Computed values

- TaInS2 [P-6m2]: PBEsol ΔEf -1.0 eV per atom
- SnSi5 [P3m1]: PBEsol ΔEf 0.1 eV per atom
- Sc2OSeTe [Cm]: LAK (remark: doubtful: it includes the strain energy of another functional's geometry) ΔEf -2.1 eV per atom
- LuBiGa2O6 [P4/mmm]: MACE-MPA-0 (machine-learned potential) ΔEf -2.0 eV per atom